DFT results

## Sn5BiSe6(010) surface (#12), 18.6 Å film
DFT-HSE06 results
work function: 3.75 eV

## Pt2NiSi4 (R-3m), (10-11) surface, 9.7 Å film
r²SCAN+rVV10 results
work function: 4.93 eV

## Ag8Zn2Ga, thin film exposing the (001) face, about 12 Å thick (on the ordered crystal's own axes)
DFT-PBEsol results
work function: 4.26 eV

## Y3Ni2CuAl3, thin film exposing the (10-10) face, about 12 Å thick (on the ordered crystal's own axes), with Er for the outermost Y
DFT-PBEsol results
work function: 3.00 eV

## CeSi2 (cerium disilicide) (#141), (110) face, 5.7 Å film
r²SCAN+SOC results
work function: 3.61 eV

## Ag3Ga2 (R-3), (0001) surface, 10.7 Å film
DFT (LDA) results
work function: 4.22 eV

## In3AlP4 (R-3m), (11-20) surface, 9.5 Å film
rVV10 results
work function: 4.97 eV

## MgTiN2(10-10) surface (#166), 4.3 Å film
DFT-PBEsol results
work function: 3.94 eV

## RhPt2Zn, thin film exposing the (100) face, about 8 Å thick ({110} on the underlying tetragonal axes), with Ni for the outermost Pt
DFT (LDA) results
work function: 4.99 eV

## CaCl2-type platinum(IV) oxide(100) surface, 13.4 Å film
r²SCAN+D3(BJ) results
work function: 6.86 eV

## Ag7Cu3(110) surface (#123), 4.0 Å film
DFT-PBEsol results
work function: 4.59 eV

## GaGe2Bi(110) surface (#122), 6.4 Å film
TM results
work function: 4.41 eV

## LuCu2Si2(100) surface (#139), 3.9 Å film
DFT-HSE06 results
work function: 4.13 eV

## SrPd2Si2 (I4/mmm), (100) surface, 4.3 Å film
r²SCAN+SOC results
work function: 3.52 eV

## Ni5Ga2Sb(100) surface (#139), 9.3 Å film
DFT-r2SCAN results
work function: 4.73 eV

## MoRh(110) surface (#123), 7.7 Å film
DFT-r2SCAN results
work function: 4.51 eV